Calculated properties

[DFT (PBEsol)] tantalum cobalt phosphide TaCoP [Pnma, #62]: volume = 12.4 Å³ per atom
[DFT (r2SCAN)] SrMg2Ir4Si4 [I-42m], at 7.5 GPa: lattice constant a = 6.865 Å, lattice constant c = 7.987 Å, density = 8.977 g/cm³, mean distance to the nearest neighbour = 2.421 Å, shortest distance from Mg to its first shell of neighbours = 2.775 Å, longest distance from Mg to its first shell of neighbours = 2.888 Å
[DFT (r2SCAN)] Al₂Ga₂AsSb₃ [Pmm2, #25], Pmm2 order: volume = 27.5 Å³ per atom
[DFT (r2SCAN)] Zr₄InBi intermetallic [Cmmm, #65]: energy of formation = -0.33 eV per atom